Within DFT-PBE, NaBiO2 (P21/m) is found to have a formation energy of -1.23 eV per atom.
The (001) surface of face-centered cubic palladium (3.9 Å film) was studied in DFT-PBEsol, where its surface energy equals 1.93 J/m². In experiments on Pd (fcc, Fm-3m), the mean surface energy is 2.1 J/m².
The (100) surface of ordered AgBr0.5I0.5 (C2/m) (12.8 Å film) was studied in revPBE (remark: doubtful: the cells may differ in a second way, such as a distortion that only some of them made, so their differences needn't come from the stated change), where its electron affinity equals 3.80 eV.
Se substituting for Sb (next to 1 Cd and 3 Sn) in CdSnSb2 (R3m) (1 in 14) was studied in DFT-PBE, where its density of states within about 0.4 eV of the Fermi level equals 0.311 states/eV per atom.
Within PET-OMAD-S (machine-learned potential), HfTiN2 (C2/m) is found to have a shear modulus (Hill average) of 152.5 GPa, a Young's modulus (Hill average) of 382.9 GPa and a Poisson's ratio (Hill average) of 0.255.
A (100)-oriented film of Al6 Co1 (about 9 Å thick ({310} on the underlying cubic axes)) was studied in r2SCAN+rVV10, where its density of states within about 0.2 eV of the Fermi level equals 0.401 states/eV per atom.
Within DFT-PBEsol, the (010) surface of B27 titanium monosilicide (7.2 Å film) is found to have a work function of 4.01 eV.
Within DFT-r2SCAN, Br3 Mg2 P1 Sn1 (P4/mmm) is found to have a density of states within about 0.4 eV of the Fermi level of 0.096 states/eV per atom.